First-principles data

a 5-atom Sb cluster on bare rutile TiO2(110), lowest form found, unreacted with the surface by r²SCAN+rVV10 (remark: this method missed its lab check; depends on the slab's thickness) -> E<sub>b</sub>/n relative to isolated adatoms (positive = attractive) 1.19 eV, reaction energy for cluster(N) → cluster(N−1) + isolated adatom, all adsorbed 1.30 eV, E<sub>b</sub>/n relative to isolated gas-phase atoms (positive = bound) 2.50 eV, ΔE of fission into supported clusters of size 3 and 2 1.35 eV